[LDA on r²SCAN+rVV10 geometries] W/o-Hf0.5Zr0.5O2/W stack in short circuit ((001)-oriented Pca2_1 film, (110)-oriented metal), 8 cation planes thick, ordered alloy, bcc W strained to fit the film, abrupt single-domain model, polarization counted from cubic fluorite, with 1/2 O removed and 1/2 N added for each outermost cation at its top interface, polarized toward the top interface (remark: not checked against measurements): change in electron barrier height at the top interface relative to the stoichiometric interface = -0.69 eV
[TASK on r²SCAN+rVV10 geometries] Mo/o-HfO2/Mo stack in short circuit ((001)-oriented Pca2_1 film, (110)-oriented metal), 8 cation planes thick, bcc Mo strained to fit the film, abrupt single-domain model, polarization counted from cubic fluorite, with 1/2 O removed for each outermost cation at its top interface, polarized toward the top interface (remark: not checked against measurements): change in electron barrier height at the top interface relative to the stoichiometric interface = -1.55 eV